First-principles data

| compound | symmetry | case | method | optical transmission through the wire-grid polarizer (WGP) at 248 nm [%] |
|---|---|---|---|---|
| orthorhombic SrBi4Ta2O11Te | Pmc21 | gap: HSE06, wavelength: 248, period: 100, width: 30, height: 240 | Meep, on r2SCAN with the gap of HSE06 | 24 |